Calculated properties

We ran DFT-LDA on NbCo₂Ge₂ (I4/mmm, tetragonal) and found that its density of states within about 0.4 eV of the Fermi level is 0.790 states/eV per atom.